With SevenNet-0 (machine-learned potential), we obtain for Mn$_2$Na$_3$AsO$_6$ [C2/m] a softest optical mode frequency at q = 0 (negative if unstable) of 100.8 cm^-1.
Calculations on SrB$_2$PbO$_6$ [R$\bar{3}$] (+1.5% biaxial strain in the (0001) plane) with r²SCANh yield a theoretical electronic band gap of 3.42 eV.
With DFT-PBEsol, we obtain for Ca5Cd4Sn [P4/mmm] a V/N of 26.8 A^3/atom.
Calculations on LiNbO3-type ZnGeO$_3$ [R3c] (-2.4% biaxial strain in the (11-20) plane, other dimensions held) with DFT (r2SCAN) yield a theoretical E$_g$^dir of 2.920 eV.